Simulation summary

| formula | symmetry | case | theory | remark | result |
|---|---|---|---|---|---|
| trigonal NbW<sub>3</sub>RuC<sub>5</sub> (niobium tungsten ruthenium carbide) | P3m1 | - | HSE | - | density of states within about 0.2 eV of the Fermi energy 0.177 states/eV per atom |
| orthorhombic hafnium monoboride | Cmcm | at the lattice parameters of NbB | r²SCAN | - | density of states within about 0.2 eV of the Fermi energy 0.523 states/eV per atom; avg. Fermi velocity v<sub>F</sub> 4.422 10⁵ m/s; orientationally averaged unscreened plasma frequency 5.572 eV; direction-averaged resistivity scaling figure of merit (ρ<sub>0λ</sub>) 9.174 10⁻¹⁶ Ω m² |
| Ti5Pd | Cmmm | +3% uniaxial strain along [100], other dimensions held | GGA-PBEsol | - | density of states within about 0.2 eV of the Fermi energy 1.483 states/eV per atom; strain energy 8.817 meV/atom; uniaxial normal stress (compression negative) 5.327 GPa |
| tetragonal Pd-Au-Cu compound Pd<sub>4</sub>AuCu | P4/mmm | - | vdW-DF2 | - | density of states within about 0.2 eV of the Fermi energy 1.275 states/eV per atom |
| V3Mo2 | R-3m | -1.5% uniaxial strain along [0001] | GGA-PBEsol | - | density of states within about 0.2 eV of the Fermi energy 0.922 states/eV per atom; strain energy 1.401 meV/atom; uniaxial normal stress (compression negative) -1.735 GPa |
| Eu2AgMg | Amm2 | - | GGA-PBEsol | doubtful | density of states within about 0.2 eV of the Fermi energy 1.328 states/eV per atom |
| trigonal Re<sub>3</sub>Se<sub>4</sub>Te<sub>2</sub> | P-3m1 | - | vdW-DF2 | - | density of states within about 0.2 eV of the Fermi energy 1.063 states/eV per atom |
| cubic Ir-Pd-Cu-Al compound IrPdCuAl | F-43m | -1% [110] uniaxial strain | WC | - | density of states within about 0.2 eV of the Fermi energy 0.375 states/eV per atom; avg. Fermi velocity v<sub>F</sub> 5.405 10⁵ m/s |